DFT results

r2SCAN0 run on Eu2ZnGe2OS6 (space group P-42_1m, no. 113) finished: heat of formation = -1.50 eV/atom
LAK run on CsCl-type ScAl finished: heat of formation = -0.46 eV/atom
BEEF-vdW, with its ensemble's spread run on rock-salt yttrium(III) nitride (space group Fm-3m, no. 225) finished: heat of formation = -1.69 eV/atom [experiment: formation enthalpy -301 kJ/mol (298 K)]
BEEF-vdW run on spinel cobaltosic oxide finished: heat of formation = -1.03 eV/atom [experiment: formation enthalpy -892 kJ/mol (cubic)]